Simulation summary

intermetallic MoCu$_{2}$Al in F$\bar{4}$3m was studied in GGA-PBEsol, where its crystal density equals 7.869 g/cm³, its average nearest-neighbor distance equals 2.578 Å, its a equals 5.954 Å and its mean Mo-site bond distance (CN = 8) equals 2.578 Å.